Calculated properties

Compound, Symmetry, Case, Theory, Remark, Result, experiment
Ca4GeTe5, No. 79, -, HSE06, -, average volume per atom 31.7 Å³/atom, -
TaSi, No. 62, -, HSE06, without LO-TO splitting, highest-frequency Γ mode without LO–TO splitting 449 1/cm, -
In3AlPAs3, No. 160, uniaxially strained by +1.5% along [1-100], PBEsol, -, lowest zone-center optical phonon frequency (negative if imaginary) 35.79 1/cm, -
pyrite-type GeN2, -, -, r²SCAN, without LO-TO splitting, highest-frequency Γ mode without LO–TO splitting 984 1/cm, -
2H-SnS2, P-3m1, -, r²SCAN+D3(BJ), -, calculated minimum direct band gap 2.244 eV, "smallest direct gap = 2.88 eV (CdI2 type (C6), direct transition, optical absorption)"
Hf2TeSe4S2, No. 5, -, HSE06, -, CBM effective mass 0.97 m0, -
Ta3C2S, No. 194, -, PBEsol, without LO-TO splitting, highest-frequency Γ mode without LO–TO splitting 662 1/cm, -
CsNaSeF6, No. 149, "(0001) biaxial strain, ε = -1%", LDA, -, ΔE vs. the undeformed cell 0.469 meV per atom; average in-plane stress (σxx + σyy)/2 (tensile > 0) -0.400 GPa, -